Calculated properties

In0.375Al0.625As0.5625P0.4375/InP on InP(001) by HSE06+SOC => electron barrier from the first layer into the second -0.434 eV, hole barrier from the first layer into the second 0.072 eV, calculated first layer's gap 1.747 eV, calculated second layer's gap 1.384 eV
film of Pm-3n Nb3Te(100) on Pnma Sb2Se3(100) by r2SCAN+rVV10 (remark: this method failed a lab check: work of separation) => work of separation 2.27 J/m²
PbHf0.75Ge0.25O3/BaTiO3 heterostructure, coherently strained to (001)-oriented KTa0.75Nb0.25O3 by a dielectric-dependent hybrid+SOC (remark: this method failed a lab check: barrier for electrons) => electron barrier from the first layer into the second -0.439 eV
P42/mnm MgF2(100) contacted by I4/m Ti5Te4(110) by r2SCAN+rVV10 with HSE06 band edges (remark: this method failed a lab check: a barrier's change between two metals on one substrate) => electron barrier 1.79 eV, hole barrier 7.84 eV
Ia-3 In2O3(100)/F-43m BP(100) heterointerface by r2SCAN+rVV10 with HSE06 band edges => valence offset (film less substrate) -2.77 eV, conduction offset (film less substrate) -2.12 eV
R-3m RbHoSe2(10-14)/Fm-3m Mg2Si(110) heterointerface by r2SCAN+rVV10 with HSE06 band edges (remark: 4f levels left out) => valence offset (film less substrate) -2.04 eV, conduction offset (film less substrate) -0.02 eV
crystalline AlTi/amorphous HfO2 interface by DFT-r2SCAN (remark: a learned potential made the glass) => work function of the parted electrode 3.927 eV, unrelaxed work of separation 3.223 J/m²
crystalline Ta3MoC4/amorphous HfO2 interface by DFT-r2SCAN (remark: a learned potential made the glass; this method failed its lab check) => effective work function 4.049 eV
I4/mmm Pr2O2Te(101) on P63/mmc YCuO2(10-10) by r2SCAN+rVV10 => work of separation 0.96 J/m², shortest distance across 2.22 Å, interface dipole -1.91 eV
In on a ZnTe(110) substrate by DFT-r2SCAN => interface energy 0.09 J/m²
WSTe on PtSTe by r2SCAN+rVV10 with HSE06 band edges => electron barrier from the lower sheet into the upper 0.683 eV
Y2Au on a BAs(001) substrate by DFT-r2SCAN => interface energy -0.60 J/m²
F-43m ZnSe(110)/I-42d MgSiAs2(110) heterointerface, coincidence cell 2 by r2SCAN+rVV10 with dielectric-dependent hybrid r2SCAN band edges (remark: this method missed its lab check) => valence offset (film less substrate) -0.63 eV, conduction offset (film less substrate) 0.15 eV
interface between Cd(0001) and olivine-structured BeAl2O4(100) by r2SCAN+rVV10 (remark: this method failed a lab check: a work of adhesion's change between two substrates) => work of separation 1.18 J/m², work of adhesion (at most twice the metal's surface energy) 0.92 J/m², contact angle 0 degrees
film of C2/m CuAl(001) on P4/nmm SnO(001) by r2SCAN+rVV10 => shortest distance across 2.49 Å, interface dipole 0.61 eV
Al0.375Ga0.625N/GaN on AlN(0001) by HSE06+SOC (remark: this method failed a lab check: barrier for holes) => hole barrier from the first layer into the second -0.359 eV
Fd-3m Si(110)/I-42d ZnSiAs2(110) heterointerface by DFT-HSE06 (remark: not checked against measurements) => valence offset (film less substrate) 0.07 eV, conduction offset (film less substrate) -0.49 eV
C2/m AlNbO4(001) contacted by Fm-3m GdSb(100) by r2SCAN+rVV10 with HSE06 band edges (remark: this method failed a lab check: a barrier's change between two metals on one substrate; 4f levels left out) => electron barrier 0.37 eV, hole barrier 4.74 eV
film of I41/amd Sn(100) on Pm-3m SrMg(110) by r2SCAN+rVV10 => work of separation 1.45 J/m², shortest distance across 2.98 Å, contact potential 1.13 eV
Nb3Os on an AlGaSb2(110) substrate by DFT-r2SCAN => interface energy 0.81 J/m²
ErSi on a Si(111) substrate, with Ti segregated at the interface by DFT-r2SCAN => interface energy 0.55 J/m²
single-layer WSSe (Se side down)/Fe(110) by r2SCAN+rVV10 with HSE06 band edges (remark: this method failed a lab check: a barrier's change between two contacts, against spectra) => electron barrier 0.936 eV, hole barrier 0.994 eV
amorphous B0.8Hf0.2O1.37N0.15 on monolayer WSe2 by dielectric-dependent PBE0 (remark: a learned potential made the glass; this method failed its lab check) => calculated insulator gap 7.993 eV
film of Fm-3m Au(100) on F-43m YNiBi(100) by r2SCAN+rVV10 (remark: this method failed a lab check: work of separation) => work of separation 2.36 J/m²
amorphous Ta0.7Lu0.3O2.2 in contact with GaN by r2SCAN with hybrid band edges (remark: a learned potential made the glass; this method failed a lab check: barrier for electrons) => electron barrier 1.293 eV
F-43m CdSe(110)/F-43m InAs(110) heterointerface by DFT-HSE06 => valence offset (film less substrate) -0.84 eV
Ta3Sb on a c-BN(110) substrate by r2SCAN with HSE06 band edges (remark: this method failed its lab check) => electron barrier 3.16 eV, hole barrier 2.62 eV
F-43m BN(110) on F-43m AlP(110) by r2SCAN+rVV10 with HSE06 band edges => valence offset (film less substrate) -1.57 eV, conduction offset (film less substrate) 1.95 eV
Nb3Ga2 on AlGaAs2(001) by r2SCAN with HSE06 band edges (remark: this method failed its lab check) => electron barrier 0.93 eV, hole barrier 0.80 eV
interface between Pd(001) and rhombohedral oxyfluoride-structured YOF(0001) by r2SCAN+rVV10 with HSE06 band edges => electron barrier 3.59 eV
Sn on N-terminated diamond(001) by r2SCAN with HSE06 band edges (remark: this method failed its lab check) => electron barrier 3.36 eV, hole barrier 1.94 eV
Ti2In5 on a 4H-SiC(000-1) substrate by r2SCAN with HSE06 band edges (remark: this method failed its lab check) => electron barrier 1.69 eV, hole barrier 1.45 eV